Simulation summary

An ordered monolayer of the amine C8H19N (R-NH2 → RNH2*, R = octyl) on bare Pt(111) substrate (coverage 4.28 molecules nm⁻², 2 per surface cell) was studied in r2SCAN+rVV10 on rev-vdW-DF2 geometries (remark: this kind of calculation missed its lab check; such changes were mostly too negative), where its change in work function on coating equals -3.43 eV.
5-atom Cu cluster on clean Si(100), p(2×2) asymmetric-dimer reconstruction (best structure from the search, no reaction with the substrate) was studied in r2SCAN+rVV10 (remark: this method missed its lab check; may include a change of the surface itself; an atom lies within the surface; includes the cost of raising sunken adatoms to the surface; the intact adatom is only metastable; rests on an intact structure that is metastable against reacting with the surface), where its binding energy per atom against isolated adatoms (positive if bound) equals 0.13 eV and its energy to detach one atom as an isolated adatom equals 0.00 eV.
The point defect Os_Hf in monoclinic hafnium oxide (space group P2_1/c) (charge +2, spin 1, about C1 symmetry, nucleus: O with 1 Os at 2.02 Å and 3 Hf at 2.23 to 2.35 Å, 2.02 Å from the atom with the most spin) was studied in DFT-HSE06, where its net p spin on the atom (in its PAW sphere) equals 0.055 electrons.
2H-MoTe2 (P63/mmc) with Re on 12.5% of the Mo sites (1.6×10²¹ cm⁻³) (bulk layered crystal, periodic array of neutral dopants, at the undoped r2SCAN+rVV10 lattice, site symmetry mm2, no spin-orbit coupling) was studied in TASK on r2SCAN+rVV10 geometries (remark: not checked against measurements; another form is close in energy, and other methods may prefer it), where its computed gap between the doped cell's filled and empty bands (at the sampled k-points) equals 0.179 eV.
the exchange reaction WF6(g) + In(CH3)3(g) → W(CH3)F5(g) + In(CH3)2F(g) was studied in transition-state theory with Eckart tunneling on r2SCAN-D4//ωB97X-D3(BJ) (ωB97X-V for some structures) (remark: not checked against measurements), where its log10 of the rate constant in cm³ molecule⁻¹ s⁻¹ (100 °C, high-pressure limit) equals -21.5, its log10 of the rate constant in cm³ molecule⁻¹ s⁻¹ (200 °C, high-pressure limit) equals -20.2, its log10 of the rate constant in cm³ molecule⁻¹ s⁻¹ (300 °C, high-pressure limit) equals -19.3 and its log10 of the rate constant in cm³ molecule⁻¹ s⁻¹ (400 °C, high-pressure limit) equals -18.7.
Within r2SCAN ΔSCF on r2SCAN+rVV10 geometries, a Mo atom (bonded to 6 F, and to O of the surface) of intact adsorbed MoF6 on hydroxylated wurtzite ZnO(0001) (5.6 bridging OH/nm²) (adsorption density 0.92 nm⁻²) (remark: not checked against measurements; the slab has an unscreened polarization field; partly dissociated, with a bond stretched by over 18%; a bond of the surface opens; less sure for a transition metal in a compound) is found to have an initial-state part of the Mo 3d5/2 shift (relative to Mo bonded to 6 F in gaseous MoF6) of -4.53 eV.
Within RPBE on r2SCAN+rVV10 geometries, a shorted MIM capacitor with a wurtzite Al0.67Sc0.33N(0001) dielectric and Mo(110) electrodes (8 cation planes thick, ordered alloy with zigzag chains of the rarer cation, bcc Mo strained to fit the film, single domain, with In in place of all the outermost cations at its top interface, at the top electrode) (remark: the same calculation in r2SCAN+rVV10 missed its lab check; an interface reacted; includes any change in the interface's bonding) is found to have a change in the electron barrier on polarization switching (pointing away from the electrode minus toward it) of 0.34 eV.
The band of the Ir-H stretch of IrH bonded to 9 Ir and Si (one mode per cell) at the reacting site after the step SiH2Cl* → SiH2* + Cl* (earlier: SiH2Cl2 dissociates at its bond to Cl) on bare Ir(111) (1.0 nm² cell) was studied in rev-vdW-DF2 (remark: not checked against measurements; one H had left the Si atom beforehand, which the equation doesn't show; the product may have lower forms), where its infrared intensity (per cell, field normal to the surface) equals 0.7 km/mol.